Relaxed structures from a DFT study of B on Si's site at the Si core of the Frank partial of vacancy type in SiC (P63mc)

They can include metastable forms and reference structures, such as a clean host or a free molecule. Learned potentials proposed many of the starting structures, and made any amorphous part.

The defect in the dipole's cell (BC360Si359, charge +1), relaxed in r2SCAN:
720
Lattice="15.9459 -19.0004 0.0069 16.0182 19.0004 0.1043 0 0 12.3107" pbc="T T T"
Si 19.472 -8.433 0.047
C 14.196 -6.49 0.049
C 21.251 -8.994 0.051
C 19.481 -6.544 0.068
Si 15.982 -5.929 0.065
Si 21.234 -5.864 0.071
C 16.033 -4.058 0.099
C 21.253 -3.996 0.09
C 10.711 -3.709 0.065
Si 17.795 -3.436 0.103
Si 12.551 -3.337 0.099
C 17.876 -1.561 0.138
C 8.99 2.862 0.118
C 19.474 3.43 0.138
Si 21.231 3.986 0.13
Si 16.028 4.058 0.145
C 10.688 5.603 0.114
Si 7.117 5.745 0.065
C 21.267 5.844 0.107
C 16.008 5.931 0.118
Si 12.456 6.373 0.116
Si 17.765 6.575 0.11
C 7.125 7.654 0.064
C 12.466 8.252 0.095
C 17.766 8.465 0.089
Si 10.658 8.679 0.086
Si 15.989 9.079 0.089
C 10.661 10.562 0.066
C 12.696 -1.512 0.179
Si 10.984 -0.871 0.231
Si 16.134 -0.934 0.15
Si 21.352 -0.877 0.162
C 16.128 0.931 0.18
Si 14.39 1.55 0.199
Si 19.511 1.565 0.193
C 14.293 3.41 0.157
Si 10.734 3.744 0.151
C 11.048 0.917 0.289
Si 9.227 1.022 0.396
C 21.272 0.974 0.358
Si 6.357 0.231 1.222
C 4.492 -0.357 1.347
C 8 -3.318 1.406
C 2.627 -2.901 1.447
Si 4.458 -2.306 1.419
Si 0.792 0.325 1.43
C 25.103 0.512 1.418
C 16.78 -16.753 1.473
C 18.615 -14.2 1.521
C 13.223 -14.043 1.506
Si 15.028 -13.488 1.516
Si 20.406 -13.517 1.548
C 15.036 -11.571 1.544
C 9.712 -11.125 1.52
Si 13.28 -10.826 1.537
C 7.942 -8.393 1.503
Si 11.512 -8.151 1.54
C 6.165 -5.675 1.478
Si 7.97 -5.224 1.463
C 30.889 -0.307 1.546
Si 27.186 0.548 1.512
C 6.349 2.285 1.479
Si 2.665 2.879 1.471
C 20.399 -11.587 1.574
Si 18.607 -10.995 1.561
C 18.598 -9.094 1.58
C 13.263 -8.935 1.556
C 23.923 -8.747 1.601
Si 16.83 -8.456 1.576
Si 22.117 -8.305 1.594
C 16.845 -6.566 1.601
C 22.118 -6.433 1.607
C 11.52 -6.269 1.556
Si 18.61 -5.935 1.61
Si 13.34 -5.833 1.59
Si 23.864 -5.708 1.6
C 18.649 -4.06 1.635
C 13.4 -3.984 1.634
C 23.843 -3.882 1.598
Si 15.184 -3.418 1.643
Si 20.398 -3.402 1.634
Si 9.819 -3.012 1.607
Si 25.499 -2.976 1.594
C 29.108 -2.935 1.573
Si 24.195 -1.12 1.56
C 27.35 2.517 1.575
Si 29.19 3.026 1.584
Si 8.039 3.306 1.631
Si 23.815 3.714 1.572
C 8.028 5.217 1.617
C 23.898 5.578 1.601
Si 25.723 5.974 1.601
Si 9.776 6.095 1.645
Si 20.409 6.508 1.64
C 9.795 7.98 1.627
Si 7.98 8.373 1.605
C 15.122 8.423 1.632
C 20.415 8.389 1.622
Si 23.987 8.718 1.611
Si 13.327 8.939 1.63
Si 18.652 9.078 1.624
C 13.318 10.84 1.609
C 18.641 10.976 1.607
Si 11.51 11.294 1.603
Si 22.201 11.415 1.603
Si 16.857 11.633 1.605
C 11.495 13.211 1.591
C 16.841 13.556 1.586
Si 13.217 14.082 1.585
Si 18.639 14.173 1.578
Si 14.972 16.752 1.56
C 15.282 -1.553 1.689
C 20.491 -1.541 1.67
Si 13.553 -0.916 1.717
Si 18.73 -0.936 1.68
C 13.573 0.926 1.75
C 18.693 0.93 1.729
Si 16.954 1.564 1.72
B 21.701 1.669 1.734
C 22.03 3.221 1.668
C 11.68 3.32 1.702
C 16.893 3.44 1.687
Si 13.409 3.989 1.692
Si 18.632 4.065 1.678
C 13.371 5.84 1.659
C 18.636 5.936 1.653
Si 15.123 6.537 1.654
C 9.953 -1.181 1.799
Si 11.831 1.505 1.803
C 8.767 -0.07 2.044
C 7.284 -0.56 2.609
Si 7.182 -2.51 2.9
Si 3.568 0.306 2.919
C 14.039 -16.691 3.013
Si 15.877 -16.096 3.018
C 15.91 -14.172 3.05
Si 12.374 -13.306 3.048
Si 8.844 -7.852 3.041
C 8.832 -5.953 3.019
Si 5.313 -4.947 3.009
C 5.346 -3.003 2.969
C 1.717 -0.324 2.958
Si 24.772 1.267 3.036
C 3.585 2.238 3.001
Si 5.405 2.908 3.027
Si 17.713 -13.554 3.063
C 17.715 -11.635 3.093
C 12.371 -11.396 3.071
Si 15.941 -10.968 3.087
Si 21.263 -10.884 3.121
Si 10.627 -10.578 3.06
C 15.935 -9.073 3.108
C 21.252 -8.994 3.128
C 10.596 -8.687 3.069
Si 14.178 -8.367 3.1
Si 19.473 -8.432 3.125
Si 24.796 -8.042 3.14
C 14.197 -6.489 3.126
C 19.482 -6.542 3.145
C 24.799 -6.168 3.138
Si 15.983 -5.929 3.142
Si 21.236 -5.863 3.149
Si 10.661 -5.573 3.094
Si 26.521 -5.275 3.135
C 10.711 -3.709 3.143
Si 22.993 -3.318 3.142
C 26.495 -3.34 3.129
Si 28.161 -2.346 3.109
C 23.167 -1.413 3.126
C 28.057 -0.269 3.06
Si 29.973 0.358 3.083
C 24.641 3.045 3.131
Si 26.562 3.322 3.132
C 5.381 4.872 3.079
C 26.577 5.226 3.144
Si 7.117 5.746 3.143
Si 23.066 6.317 3.144
C 7.125 7.654 3.142
C 23.074 8.192 3.148
C 10.661 10.562 3.144
C 21.303 10.845 3.144
C 15.973 10.982 3.147
Si 14.174 11.55 3.144
Si 19.537 11.587 3.142
C 14.147 13.493 3.126
C 19.528 13.507 3.121
Si 15.929 14.186 3.121
C 15.902 16.117 3.101
Si 17.729 16.75 3.088
C 16.034 -4.058 3.176
C 21.258 -3.994 3.164
Si 17.796 -3.435 3.18
Si 12.55 -3.337 3.177
C 17.878 -1.561 3.215
Si 16.136 -0.935 3.229
Si 21.385 -0.875 3.17
C 21.417 0.982 3.161
Si 19.569 1.569 3.245
C 8.99 2.863 3.196
C 14.295 3.41 3.235
C 19.489 3.429 3.221
Si 10.734 3.744 3.229
Si 21.247 3.976 3.21
Si 16.03 4.058 3.223
C 10.688 5.603 3.192
C 21.274 5.836 3.174
C 16.009 5.931 3.196
Si 12.456 6.373 3.194
Si 17.766 6.574 3.189
C 12.466 8.252 3.173
C 17.766 8.465 3.167
Si 10.658 8.679 3.164
Si 21.319 8.955 3.156
Si 15.989 9.079 3.167
C 12.695 -1.512 3.258
Si 10.983 -0.871 3.309
C 16.132 0.93 3.26
Si 14.393 1.55 3.279
C 11.047 0.917 3.368
Si 9.226 1.022 3.474
Si 6.356 0.231 4.3
C 4.492 -0.357 4.425
Si 7.97 -5.224 4.54
C 7.999 -3.318 4.484
C 2.627 -2.901 4.525
Si 4.458 -2.305 4.497
Si 0.794 0.325 4.508
C 25.356 0.415 4.535
Si 2.666 2.879 4.549
C 16.782 -16.752 4.551
C 18.616 -14.199 4.598
C 13.23 -14.038 4.583
Si 15.032 -13.485 4.593
Si 20.406 -13.517 4.625
C 15.038 -11.569 4.62
C 9.727 -11.104 4.6
Si 18.607 -10.994 4.639
Si 13.281 -10.825 4.614
C 13.263 -8.934 4.631
C 7.943 -8.39 4.579
Si 11.512 -8.151 4.615
C 11.52 -6.269 4.632
C 6.165 -5.675 4.555
Si 24.241 -1.127 4.64
C 30.894 -0.306 4.625
Si 27.263 0.515 4.616
C 6.349 2.285 4.557
Si 14.975 16.753 4.639
C 20.4 -11.586 4.651
C 18.598 -9.093 4.657
C 23.923 -8.746 4.678
Si 16.831 -8.454 4.653
Si 22.117 -8.304 4.673
C 16.848 -6.563 4.678
C 22.118 -6.433 4.685
Si 18.614 -5.93 4.687
Si 13.34 -5.833 4.666
Si 23.865 -5.714 4.679
C 18.656 -4.052 4.711
C 13.4 -3.984 4.711
C 23.848 -3.89 4.678
Si 15.185 -3.418 4.721
Si 20.406 -3.384 4.703
Si 9.819 -3.012 4.685
Si 25.507 -2.992 4.674
C 29.112 -2.935 4.652
C 20.519 -1.508 4.723
Si 18.749 -0.933 4.749
C 27.375 2.516 4.659
Si 29.199 3.031 4.665
Si 8.039 3.306 4.709
Si 23.862 3.809 4.696
C 8.028 5.217 4.695
C 23.929 5.645 4.677
C 13.371 5.84 4.737
C 18.639 5.933 4.73
Si 25.746 6.004 4.693
Si 9.775 6.095 4.722
Si 15.123 6.537 4.732
Si 20.412 6.505 4.716
C 9.795 7.98 4.705
Si 7.98 8.373 4.683
C 15.122 8.423 4.71
C 20.417 8.387 4.697
Si 23.99 8.722 4.688
Si 13.327 8.939 4.708
Si 18.653 9.078 4.701
C 13.318 10.84 4.686
C 18.641 10.976 4.684
Si 11.509 11.295 4.681
Si 22.201 11.416 4.68
Si 16.857 11.633 4.682
C 11.495 13.213 4.669
C 16.84 13.556 4.664
Si 13.218 14.082 4.663
Si 18.639 14.174 4.656
C 15.283 -1.553 4.766
Si 13.554 -0.916 4.795
C 13.574 0.925 4.827
C 18.744 0.934 4.786
Si 16.981 1.566 4.784
C 11.681 3.32 4.78
C 16.899 3.44 4.763
C 22.088 3.371 4.762
Si 13.41 3.989 4.769
Si 18.639 4.06 4.759
C 9.953 -1.181 4.877
Si 11.833 1.505 4.881
Si 22.198 1.534 4.873
C 8.767 -0.07 5.122
C 7.284 -0.56 5.687
C 5.346 -3.003 6.047
Si 7.182 -2.51 5.978
C 1.718 -0.324 6.037
Si 3.567 0.306 5.998
Si 24.495 1.272 5.966
C 14.044 -16.691 6.093
Si 15.878 -16.095 6.097
C 15.912 -14.171 6.127
Si 17.713 -13.553 6.141
Si 12.382 -13.295 6.128
Si 10.636 -10.568 6.141
C 10.598 -8.679 6.149
Si 8.845 -7.849 6.118
C 8.832 -5.951 6.096
Si 5.313 -4.946 6.086
C 3.585 2.238 6.079
Si 5.405 2.909 6.105
C 17.715 -11.635 6.171
C 12.381 -11.385 6.151
Si 15.941 -10.967 6.165
Si 21.263 -10.884 6.199
C 15.935 -9.072 6.185
C 21.251 -8.993 6.206
Si 14.178 -8.366 6.177
Si 19.473 -8.431 6.202
Si 24.797 -8.042 6.219
C 14.197 -6.488 6.203
C 19.482 -6.541 6.223
C 24.8 -6.169 6.217
Si 15.984 -5.928 6.22
Si 21.235 -5.858 6.225
Si 10.662 -5.573 6.171
Si 26.523 -5.274 6.216
C 21.255 -3.984 6.24
C 10.711 -3.709 6.22
Si 22.995 -3.315 6.217
C 26.499 -3.339 6.212
Si 28.169 -2.344 6.191
C 23.17 -1.412 6.197
C 28.094 -0.274 6.155
Si 29.981 0.356 6.171
C 24.702 3.092 6.193
Si 26.55 3.329 6.209
C 5.381 4.872 6.157
C 26.6 5.246 6.221
Si 7.116 5.746 6.221
Si 23.069 6.335 6.226
C 7.125 7.655 6.219
C 23.075 8.205 6.227
C 17.767 8.465 6.244
Si 10.658 8.679 6.241
Si 21.318 8.958 6.233
Si 15.99 9.079 6.244
C 10.662 10.562 6.221
C 21.302 10.847 6.221
C 15.973 10.982 6.225
Si 14.174 11.55 6.222
Si 19.537 11.588 6.219
C 14.147 13.493 6.205
C 19.528 13.508 6.199
Si 15.929 14.187 6.2
C 15.903 16.118 6.18
Si 17.729 16.751 6.167
C 16.037 -4.057 6.253
Si 17.801 -3.432 6.255
Si 12.551 -3.337 6.254
C 17.889 -1.557 6.287
C 12.696 -1.512 6.335
Si 16.143 -0.934 6.302
Si 21.371 -0.903 6.285
C 16.148 0.932 6.327
C 8.99 2.863 6.273
C 14.297 3.409 6.311
C 19.492 3.426 6.3
Si 10.734 3.744 6.306
Si 21.243 3.996 6.298
Si 16.032 4.057 6.299
C 10.688 5.603 6.269
C 16.01 5.93 6.273
C 21.274 5.853 6.26
Si 12.456 6.373 6.271
Si 17.768 6.574 6.266
C 12.466 8.252 6.25
Si 10.984 -0.872 6.386
C 11.047 0.916 6.445
C 21.303 0.928 6.395
Si 14.402 1.55 6.35
Si 19.559 1.559 6.35
Si 9.226 1.022 6.551
Si 6.356 0.231 7.378
C 4.491 -0.357 7.503
C 25.271 0.457 7.539
C 16.782 -16.752 7.63
C 6.164 -5.674 7.633
Si 7.97 -5.224 7.618
C 8 -3.318 7.561
C 2.627 -2.901 7.604
Si 4.457 -2.305 7.575
Si 0.794 0.325 7.589
C 6.349 2.285 7.635
Si 2.665 2.879 7.627
C 18.616 -14.199 7.676
C 13.232 -14.037 7.661
Si 15.032 -13.485 7.671
Si 20.405 -13.517 7.703
C 15.04 -11.568 7.699
C 20.399 -11.586 7.729
C 9.729 -11.098 7.676
Si 18.607 -10.994 7.717
Si 13.285 -10.821 7.693
C 18.598 -9.093 7.735
C 13.264 -8.931 7.71
Si 16.829 -8.454 7.731
C 7.944 -8.386 7.658
Si 22.116 -8.302 7.75
Si 11.513 -8.147 7.695
C 11.52 -6.266 7.711
Si 13.341 -5.832 7.744
C 29.113 -2.936 7.734
Si 24.237 -1.108 7.713
C 30.899 -0.306 7.709
Si 27.199 0.531 7.662
C 27.368 2.521 7.732
Si 29.192 3.03 7.741
Si 23.874 3.806 7.748
C 11.496 13.212 7.749
C 16.84 13.557 7.742
Si 13.218 14.083 7.742
Si 18.638 14.174 7.734
Si 14.975 16.753 7.719
C 23.922 -8.746 7.756
C 16.846 -6.565 7.756
C 22.116 -6.43 7.762
Si 18.611 -5.932 7.765
Si 23.865 -5.711 7.757
C 18.651 -4.057 7.789
C 13.402 -3.983 7.788
C 23.846 -3.888 7.755
Si 15.187 -3.417 7.797
Si 20.4 -3.395 7.789
Si 9.819 -3.012 7.762
Si 25.502 -2.981 7.753
C 15.287 -1.552 7.84
C 20.504 -1.53 7.823
Si 18.741 -0.932 7.833
Si 8.039 3.306 7.786
C 16.896 3.44 7.841
C 22.09 3.364 7.838
Si 13.41 3.989 7.845
Si 18.638 4.06 7.835
C 8.028 5.217 7.772
C 23.931 5.648 7.751
C 13.371 5.84 7.814
C 18.639 5.934 7.807
Si 25.752 6.007 7.764
Si 9.775 6.095 7.8
Si 15.123 6.537 7.808
Si 20.41 6.515 7.795
C 9.795 7.98 7.782
Si 7.98 8.374 7.761
C 15.122 8.423 7.787
C 20.415 8.394 7.776
Si 23.992 8.727 7.767
Si 13.327 8.939 7.785
Si 18.652 9.08 7.779
C 13.318 10.84 7.764
C 18.64 10.978 7.762
Si 11.51 11.295 7.759
Si 22.2 11.417 7.758
Si 16.857 11.634 7.76
Si 13.556 -0.916 7.87
C 13.578 0.926 7.9
C 18.713 0.933 7.88
Si 16.969 1.565 7.87
C 11.681 3.32 7.856
C 9.953 -1.181 7.955
Si 11.835 1.505 7.956
Si 22.173 1.521 8.012
C 8.767 -0.07 8.199
C 7.284 -0.56 8.765
Si 24.476 1.275 9.011
C 5.346 -3.003 9.124
Si 7.182 -2.51 9.055
C 1.717 -0.324 9.118
Si 3.567 0.306 9.077
C 14.038 -16.691 9.17
Si 15.874 -16.096 9.175
C 15.911 -14.172 9.206
Si 17.712 -13.554 9.219
Si 12.38 -13.295 9.204
C 17.715 -11.635 9.249
C 12.381 -11.384 9.227
Si 15.941 -10.968 9.243
Si 10.636 -10.567 9.218
C 10.599 -8.679 9.228
Si 8.845 -7.849 9.198
C 8.833 -5.951 9.175
Si 5.313 -4.947 9.164
C 28.057 -0.27 9.219
Si 29.961 0.357 9.243
C 3.585 2.238 9.157
Si 5.405 2.909 9.182
C 5.381 4.872 9.235
Si 17.728 16.75 9.246
Si 21.263 -10.884 9.276
C 15.935 -9.073 9.263
C 21.251 -8.994 9.283
Si 14.177 -8.366 9.257
Si 19.472 -8.432 9.28
Si 24.797 -8.042 9.297
C 14.197 -6.488 9.282
C 19.481 -6.542 9.301
C 24.799 -6.168 9.295
Si 15.983 -5.928 9.298
Si 21.234 -5.86 9.305
Si 10.662 -5.573 9.25
Si 26.521 -5.273 9.293
C 16.035 -4.057 9.331
C 21.252 -3.989 9.324
C 10.712 -3.709 9.298
Si 17.798 -3.434 9.334
Si 12.552 -3.337 9.331
Si 22.991 -3.315 9.293
C 26.494 -3.34 9.29
Si 28.158 -2.338 9.266
C 23.158 -1.417 9.273
C 24.694 3.093 9.263
Si 26.541 3.327 9.278
C 26.598 5.246 9.297
C 10.688 5.603 9.346
Si 7.116 5.746 9.299
C 21.272 5.856 9.335
Si 23.069 6.335 9.299
Si 12.456 6.373 9.348
Si 17.766 6.575 9.342
C 7.125 7.654 9.297
C 23.075 8.206 9.304
C 12.467 8.252 9.328
C 17.767 8.466 9.321
Si 10.658 8.679 9.319
Si 21.319 8.959 9.312
Si 15.989 9.079 9.322
C 10.661 10.562 9.299
C 21.302 10.847 9.3
C 15.973 10.982 9.303
Si 14.173 11.55 9.3
Si 19.537 11.588 9.297
C 14.147 13.493 9.284
C 19.528 13.508 9.277
Si 15.929 14.187 9.278
C 15.902 16.118 9.26
C 17.881 -1.56 9.368
C 12.697 -1.511 9.411
Si 16.138 -0.934 9.382
Si 21.363 -0.906 9.378
C 16.133 0.931 9.409
Si 14.394 1.55 9.43
Si 19.542 1.558 9.434
C 8.99 2.862 9.351
C 14.293 3.409 9.388
C 19.489 3.427 9.378
Si 10.735 3.744 9.383
Si 21.241 3.999 9.368
Si 16.028 4.058 9.376
C 16.008 5.931 9.35
Si 10.985 -0.872 9.463
C 11.049 0.917 9.521
C 21.281 0.925 9.525
Si 9.228 1.022 9.628
Si 6.357 0.231 10.456
C 8 -3.318 10.639
C 4.493 -0.357 10.581
C 25.248 0.459 10.613
C 16.779 -16.753 10.708
C 13.227 -14.039 10.739
Si 15.029 -13.487 10.749
C 7.943 -8.39 10.737
C 6.165 -5.675 10.711
Si 7.97 -5.224 10.696
C 2.627 -2.901 10.681
Si 4.458 -2.305 10.653
Si 0.788 0.325 10.666
Si 27.173 0.534 10.729
C 6.349 2.285 10.712
Si 2.664 2.879 10.705
C 18.615 -14.2 10.754
Si 20.405 -13.517 10.781
C 15.038 -11.57 10.777
C 20.399 -11.587 10.807
C 9.728 -11.102 10.752
Si 18.606 -10.995 10.794
Si 13.283 -10.823 10.771
C 18.597 -9.094 10.813
C 13.264 -8.932 10.789
C 23.923 -8.747 10.834
Si 16.829 -8.455 10.809
Si 22.117 -8.305 10.827
Si 11.512 -8.15 10.774
C 16.845 -6.565 10.834
C 22.117 -6.434 10.84
C 11.519 -6.268 10.791
Si 18.611 -5.933 10.843
Si 13.34 -5.833 10.823
Si 23.863 -5.711 10.834
C 23.842 -3.888 10.833
Si 9.819 -3.012 10.84
Si 25.497 -2.981 10.829
C 29.106 -2.932 10.81
Si 24.225 -1.11 10.784
C 30.881 -0.306 10.785
C 27.359 2.519 10.808
Si 29.184 3.028 10.815
Si 23.868 3.808 10.813
C 8.028 5.217 10.85
C 23.928 5.648 10.826
Si 25.749 6.004 10.837
Si 7.98 8.373 10.838
Si 23.991 8.721 10.846
C 13.318 10.84 10.842
C 18.641 10.977 10.84
Si 11.509 11.295 10.836
Si 22.201 11.416 10.836
Si 16.857 11.633 10.838
C 11.495 13.212 10.826
C 16.841 13.556 10.819
Si 13.216 14.084 10.819
Si 18.639 14.174 10.812
Si 14.97 16.753 10.796
C 18.65 -4.057 10.869
C 13.4 -3.984 10.866
Si 15.184 -3.418 10.875
Si 20.398 -3.392 10.873
C 15.283 -1.553 10.919
C 20.498 -1.523 10.917
Si 13.554 -0.916 10.948
Si 18.732 -0.934 10.913
Si 16.955 1.566 10.949
Si 8.039 3.306 10.864
C 11.68 3.32 10.934
C 16.89 3.441 10.918
C 22.084 3.376 10.909
Si 13.409 3.989 10.923
Si 18.629 4.063 10.908
C 13.371 5.84 10.892
C 18.636 5.936 10.884
Si 9.776 6.095 10.877
Si 15.123 6.537 10.886
Si 20.409 6.509 10.873
C 9.795 7.98 10.86
C 15.122 8.423 10.865
C 20.416 8.39 10.855
Si 13.327 8.939 10.863
Si 18.653 9.079 10.857
C 9.954 -1.181 11.032
C 13.574 0.926 10.98
C 18.695 0.931 10.96
Si 11.832 1.505 11.035
Si 22.143 1.542 11.123
C 8.768 -0.07 11.276
C 7.285 -0.56 11.842
Si 7.182 -2.51 12.133
Si 24.422 1.288 12.057
C 14.033 -16.692 12.247
Si 5.313 -4.947 12.242
C 5.346 -3.003 12.202
C 1.716 -0.325 12.192
Si 3.567 0.306 12.153
C 3.585 2.237 12.234
Si 15.873 -16.096 12.252
C 15.908 -14.173 12.284
Si 17.711 -13.555 12.297
Si 12.374 -13.3 12.281
C 17.714 -11.636 12.327
C 12.376 -11.389 12.306
Si 15.94 -10.969 12.321
Si 10.629 -10.578 12.298
C 15.935 -9.074 12.341
C 10.596 -8.686 12.308
Si 14.177 -8.368 12.335
Si 8.845 -7.852 12.276
C 8.832 -5.952 12.253
Si 10.661 -5.573 12.328
Si 28.15 -2.345 12.344
C 28.018 -0.271 12.299
Si 29.957 0.36 12.323
Si 5.405 2.908 12.26
C 24.683 3.085 12.331
Si 26.528 3.324 12.346
C 5.381 4.872 12.312
C 15.901 16.117 12.335
Si 17.728 16.75 12.322
Si 21.263 -10.884 12.354
Si 24.796 -8.042 12.374
C 24.798 -6.168 12.373
Si 26.519 -5.275 12.37
Si 22.984 -3.312 12.368
C 26.49 -3.342 12.366
C 23.145 -1.409 12.35
C 26.591 5.237 12.374
Si 23.064 6.315 12.379
C 23.074 8.191 12.384
Si 21.319 8.954 12.39
C 21.303 10.844 12.377
C 15.973 10.982 12.38
Si 14.173 11.55 12.377
Si 19.537 11.587 12.375
C 14.147 13.493 12.36
C 19.528 13.507 12.355
Si 15.929 14.186 12.355
